DFT results

Within r2SCAN+rVV10, K2AcUSe4 (P2/m) is found to have a volume magnetization μ$_{0M}$ of 0.14 T.